Mg4Zn4S7Se (space group Pm, monoclinic), neutral zinc monovacancy (V_Zn) (site 4 of 4), 32 atoms per supercell, pure elements as reference | hybrid DFT (HSE06) | defect formation energy 4.7 eV